According to HSE06-D3(BJ)//r²SCAN+rVV10, the reaction Ru(dmbd)(CO)3 → Ru(dmbd)(CO)2* + CO (Ru(dmbd)(CO)3 = tricarbonyl(2,3-dimethylbutadiene)ruthenium) on Si(110) covered by a monolayer of hydrogen (one atom bound to each uppermost Si) (1.25 nm² cell) (remark: not checked against measurements) has a reaction energy (from the separated reactants to the adsorbed products) of 0.51 eV, a reaction energy (from the separated reactants to the separated products) of 0.68 eV and a desorption energy of the gaseous product of 0.17 eV.

At the r²SCAN+rVV10 level, the reaction [C6H6N]* + AlCl3 → Cl* + [C6H6N]AlCl2 at a full inhibitor layer of aniline (bound by aniline → C6H6N* + ½ H2; 5.4 per nm²), less one molecule per cell, on bare Cu(111) (1.48 nm² cell) (remark: not checked against measurements) shows a reaction energy (from the separated reactants to the separated products) of -0.27 eV.

At the r²SCAN+rVV10 level, the reaction Ru(PhEt)* + H2 → RuH(PhEt·H)* on AlN(0001), with NH2 on three in four of the top Al atoms and NH3 on the rest, carrying the product of Ru(PhEt)(Et-chd) → Ru(PhEt)* + Et-chd (1.00 nm² cell) (remark: not checked against measurements; a structure isn't fully relaxed; the path runs on past a lower product; the polar slab has an unscreened field; the precursor's own reaction is doubtful) shows a reaction energy (from the separated reactants to the adsorbed products) of -0.43 eV.

At the r²SCAN+rVV10 level, the reaction Hf(OtBu)4 → Hf(OtBu)3* + OtBu* (Hf(OtBu)4 = tetrakis(tert-butoxo)hafnium) on bare a-HfO<sub>2</sub> (1.19 nm² cell) (remark: not checked against measurements; one patch of a glass that a learned potential made) shows a reaction energy (from the separated reactants to the adsorbed products) of -3.72 eV.

At the r²SCAN+rVV10 level, the reaction MoCl5 → MoCl4* + Cl* at a full inhibitor layer of bis(dimethylamino)dimethylsilane (bound by SiMe2(NMe2)2 → SiC4H12N* + C2H6N*; 1.3 per nm²), less one molecule per cell, on bare C54-TiSi<sub>2</sub>(001) slab (1.57 nm² cell) (remark: not checked against measurements; the slab has a lower form) shows a reaction energy (from the separated reactants to the adsorbed products) of -7.97 eV.

At the r²SCAN+rVV10 level, the reaction Ru(PhEt)* + H2 → RuH(PhEt·H)* on amorphous Si3N4 with 4.3 NH2 and 4.3 NH per nm², carrying the product of Ru(PhEt)(Et-chd) → Ru(PhEt)* + Et-chd (1.16 nm² cell) (remark: not checked against measurements; its edge-sharing tetrahedra may be unusually reactive; one patch of a glass that a learned potential made; the path runs on past a lower product; the precursor's own reaction is doubtful; the reference surface relaxed to a lower form; the slab has a lower form; the surface rearranged as it relaxed) shows a reaction energy (from the separated reactants to the adsorbed products) of -1.05 eV.

At the ωB97M-V//r²SCAN+rVV10 level, the reaction C2H3O2* + H2 → AcOH + H* at a full inhibitor layer of acetic acid (bound by AcOH + OH* → C2H3O2* + H2O; 3.4 per nm²) on native oxide of tungsten, modeled as amorphous WO<sub>3</sub> with 4.1 OH per nm² (1.46 nm² cell) (remark: r2SCAN+rVV10 missed its lab check on layers' densities and losses; one patch of a glass that a learned potential made; other bonds change too; the reference surface relaxed to a lower form) shows a reaction energy (from the separated reactants to the separated products) of 0.71 eV.

At the optB88-vdW//r²SCAN+rVV10 level, the reaction [C4H6O2]H* + RuO4 → [C4H6O2]ORuO2(OH)* at a full inhibitor layer of butanoic acid (bound by nPrCOOH → C4H7O2* + ½ H2; 6.3 per nm²) on clean (0001) facet of Ru (1.57 nm² cell) (remark: not checked against measurements) shows a reaction energy (from the separated reactants to the adsorbed products) of -1.42 eV.

According to ωB97M-V//r²SCAN+rVV10, the reaction Si-H* + HfCp(NMe2)3 → Si-NMe2* + HfH(C5H5)(NMe2)2 (HfCp(NMe2)3 = (cyclopentadienyl)tris(dimethylamido)hafnium) on α-cristobalite SiO<sub>2</sub>(101) (Si-H coverage 4.9 nm⁻²) (1.63 nm² cell) (remark: not checked against measurements) has a reaction energy (from the separated reactants to the adsorbed products) of -0.32 eV, a reaction energy (from the separated reactants to the separated products) of -0.02 eV and a desorption energy of the gaseous product of 0.31 eV.

At the r²SCAN+rVV10 level, the reaction Ru(cymene)(chd) → Ru(chd)* + cymene* (Ru(cymene)(chd) = (1,3-cyclohexadiene)(p-cymene)ruthenium) at a full inhibitor layer of bis(dimethylamino)dimethylsilane (bound by SiMe2(NMe2)2 → SiC4H12N* + C2H6N*; 1.1 per nm²), less one molecule per cell, on bare (100) face of TiN (1.78 nm² cell) (remark: not checked against measurements) shows a reaction energy (from the separated reactants to the adsorbed products) of -1.74 eV.

At the r²SCAN+rVV10 level, the reaction Cl* + PH2(tBu) → H* + PH(tBu)Cl (PH2(tBu) = (tert-butyl)phosphine) on Si<sub>0.5</sub>Ge<sub>0.5</sub>(100)(2×1) at 1 ML Cl coverage (one Cl on each dimer atom) (1.22 nm² cell) (remark: not checked against measurements; one random arrangement of the alloy) shows a reaction energy (from the separated reactants to the adsorbed products) of 0.01 eV, a reaction energy (from the separated reactants to the separated products) of 0.43 eV and a desorption energy of the gaseous product of 0.42 eV.

According to HSE06-D3(BJ)//r²SCAN+rVV10, the reaction Si-H* + Hf(OtBu)4 → Si-OtBu* + HfH(OtBu)3 (Hf(OtBu)4 = tetrakis(tert-butoxo)hafnium) on 4H-SiC(0001), with one H on each top Si atom (1.56 nm² cell) (remark: not checked against measurements; on the hexagonally stacked one of this polytype's two terraces) has a reaction energy (from the separated reactants to the adsorbed products) of -0.25 eV, a reaction energy (from the separated reactants to the separated products) of 0.63 eV and a desorption energy of the gaseous product of 0.88 eV.

At the r²SCAN+rVV10 level, the reaction HfCl4 → HfCl3* + Cl* at a full inhibitor layer of aniline (bound by aniline → C6H6N* + H*; 1.7 per nm²) on bare (110) face of RuO<sub>2</sub> (1.18 nm² cell) (remark: not checked against measurements; r2SCAN+rVV10's magnetism here may be an artefact; the inhibitors move aside, over an unknown barrier) shows a reaction energy (from the separated reactants to the adsorbed products) of -2.98 eV.

At the optB88-vdW//r²SCAN+rVV10 level, the reaction Ru(dmpd)* + H2 → RuH(dmpd)* + H* (with that H on an atom that held the fragment) on Cu2O(100) with 5.6 bridging OH per nm² (a model of copper's native oxide), carrying the product of O-H* + Ru(dmpd)2 → O-Ru(dmpd)* + Hdmpd (1.43 nm² cell) (remark: not checked against measurements; the precursor's own reaction is doubtful; the reference surface relaxed to a lower form) shows a reaction energy (from the separated reactants to the adsorbed products, with the surface annealed) of -0.17 eV.

According to r²SCAN+rVV10, the reaction Hf(NMe2)4 → C8H23HfN4* + H* (by C-H scission, on the surface's metal atoms; Hf(NMe2)4 = tetrakis(dimethylamido)hafnium) at a full inhibitor layer of 3-hexyne (bound by hexyne → C6H9* + ½ H2; 3.2 per nm²) on bare cubic-phase TaN(100) with a distortion (1.54 nm² cell) (remark: not checked against measurements; a product has no bond to the surface, and might desorb; its electronic state is in doubt; the ideal slab's distortion is peculiar to this cell) has a reaction energy (from the separated reactants to the adsorbed products) of 0.19 eV.

According to r²SCAN+rVV10, the reaction MoO2Br2 → MoO2Br* + Br* (with one of the surface's O pulled off it and onto the Mo in the product's settled form) on native cobalt oxide, modelled as wurtzite CoO(0001) with 5.7 bridging OH/nm² (1.40 nm² cell) (remark: not checked against measurements; other bonds change too) has a reaction energy (from the separated reactants to the adsorbed products, with the surface annealed) of -3.26 eV.

At the optB88-vdW//r²SCAN+rVV10 level, the reaction Ru(acac)3 → Ru(acac)2* + acac* (Ru(acac)3 = tris(acetylacetonato)ruthenium) on bare W(110) (1.48 nm² cell) (remark: not checked against measurements; a structure isn't fully relaxed) shows a reaction energy (from the separated reactants to the adsorbed products) of -6.41 eV.

At the r²SCAN+rVV10 level, the reaction CoCp(CO)2 → Co(C5H5)(CO)* + CO* (CoCp(CO)2 = dicarbonyl(cyclopentadienyl)cobalt) on clean (110) facet of Mo (1.12 nm² cell) (remark: not checked against measurements) shows a reaction energy (from the separated reactants to the adsorbed products, with the surface annealed) of -4.92 eV.

At the r²SCAN+rVV10 level, the reaction [C2H5O]* + MoCl5 → Cl* + [C2H5O]MoCl4 at a full inhibitor layer of ethanol (bound by EtOH + OH* → C2H5O* + H2O; 4.5 per nm²) on hydroxylated m-ZrO<sub>2</sub>(-111) with 4.5 bridging OH/nm² (1.33 nm² cell) (remark: not checked against measurements) shows a reaction energy (from the separated reactants to the separated products) of -0.66 eV.

According to rev-vdW-DF2//r²SCAN+rVV10, the reaction MoO2(acac)* + H2 → MoHO2* + Hacac on amorphous TiO2 with 4.1 OH per nm², carrying the product of O-H* + MoO2(acac)2 → O-MoO2(acac)* + Hacac (1.46 nm² cell) (remark: not checked against measurements; one patch of a glass that a learned potential made; the precursor's own reaction is doubtful) has a reaction energy (from the separated reactants to the adsorbed products) of 0.69 eV, a reaction energy (from the separated reactants to the separated products) of 1.89 eV and a desorption energy of the gaseous product of 1.20 eV.

At the r²SCAN+rVV10 level, the reaction O-H* + MoO2Cl2 → O-MoO2Cl* + HCl at a full inhibitor layer of pinacolborane (bound by HBpin + H* → BC6H12O2* + H2; 2.7 per nm²) on amorphous Al<sub>2</sub>O<sub>3</sub> with 7.2 OH/nm² (1.11 nm² cell) (remark: not checked against measurements; one patch of a glass that a learned potential made; the slab has a lower form) shows a reaction energy (from the separated reactants to the adsorbed products) of -0.02 eV and a reaction energy (from the separated reactants to the separated products) of 0.09 eV.

According to r²SCAN+rVV10, the reaction O-H* + Ru(EtCp)2 → O-Ru(EtCp)* + EtCpH (Ru(EtCp)2 = bis(ethylcyclopentadienyl)ruthenium) at a full inhibitor layer of butanethiol (bound by BuSH + OH* → C4H9S* + H2O; 4.1 per nm²), less one molecule per cell, on Mo native oxide, modeled as a-MoO<sub>3</sub> with 4.1 OH/nm² (1.46 nm² cell) (remark: not checked against measurements; a spectator ligand has slipped on or left its metal; its electronic state is in doubt; one patch of a glass that a learned potential made; other bonds change too) has a reaction energy (from the separated reactants to the adsorbed products) of 0.52 eV.

According to HSE06-D3(BJ)//r²SCAN+rVV10, the reaction Ge-H* + MoCl5 → Ge-Cl* + MoHCl4 on Ge(100)-(2×1), with one H on each dimer atom (1.28 nm² cell) (remark: not checked against measurements; its electronic state is in doubt) has a reaction energy (from the separated reactants to the adsorbed products) of -1.23 eV and a desorption energy of the gaseous product of 1.00 eV.

According to optB88-vdW//r²SCAN+rVV10, the reaction HfCp(NMe2)3 → Hf(C5H5)(NMe2)2* + NMe2* (with further changes of bonds; HfCp(NMe2)3 = (cyclopentadienyl)tris(dimethylamido)hafnium) on amorphous InGaZnO<sub>4</sub> with 6.9 OH/nm² (1.16 nm² cell) (remark: not checked against measurements; one patch of a glass that a learned potential made; other bonds change too; the slab has a lower form) has a reaction energy (from the separated reactants to the adsorbed products) of -1.66 eV.

At the rev-vdW-DF2//r²SCAN+rVV10 level, the reaction Mo(NtBu)2(NMe2)2 → Mo(NtBu)(NMe2)2* + NtBu* (Mo(NtBu)2(NMe2)2 = bis(tert-butylimido)bis(dimethylamido)molybdenum) on clean (0001) facet of Co (1.47 nm² cell) (remark: not checked against measurements) shows a reaction energy (from the separated reactants to the adsorbed products, with the surface annealed) of -3.33 eV.